Calculated properties

We ran PBE0-D3(BJ) on the gas-phase reaction In(NEtMe)3 → In(NEtMe)2 + NEtMe and found that its In-N distance to the leaving ligand in the reactant is 2.035 Å, its total Wiberg-Mayer bond order to the leaving ligand is 0.84, its relaxed force constant of the bond that breaks is 235 N/m, its Bader charge on the leaving ligand in the reactant is -0.52 e and its electronic dissociation energy to unrelaxed fragments is 232 kJ/mol. We ran PBE0-D3(BJ) on the gas-phase reaction InH2(NiPr2) → InH2 + NiPr2 and found that its In-N distance to the leaving ligand in the reactant is 2.024 Å, its total Wiberg-Mayer bond order to the leaving ligand is 1.01, its relaxed force constant of the bond that breaks is 285 N/m, its Bader charge on the leaving ligand in the reactant is -0.52 e and its electronic dissociation energy to unrelaxed fragments is 280 kJ/mol. When the gas-phase reaction InCl3(NCMe) → InCl3 + MeCN (NCMe: acetonitrile) is calculated with PBE0-D3(BJ), the In-N distance to the leaving ligand in the reactant is 2.289 Å, the total Wiberg-Mayer bond order to the leaving ligand is 0.36, the relaxed force constant of the bond that breaks is 77 N/m, the Bader charge on the leaving ligand in the reactant is 0.10 e and the electronic dissociation energy to unrelaxed fragments is 104 kJ/mol.